cubic diamond (C), V_C–V_C complex, total magnetic moment 1 μB for q = +1 and 2 μB for q = 0 | HSE06 + one-dimensional multiphonon theory (remark: the spin is unsure; from an extrapolated curve; other routes probably dominate; such values missed their lab check badly, and real capture can be far faster) | hole-capture cross section of the 0 charge state at 300 K, direct multiphonon process: 1.2e-23 cm² | hole-capture cross section of the 0 charge state at 150 K, direct multiphonon process: 1.1e-23 cm² | hole-capture cross section of the 0 charge state at 450 K, direct multiphonon process: 2.1e-23 cm² | C_p (300 K, direct multiphonon capture, defect charge q = 0 before capture): 1.7e-16 cm³/s | E_a(σ_p) near 300 K, q = 0 before capture: 0.02 eV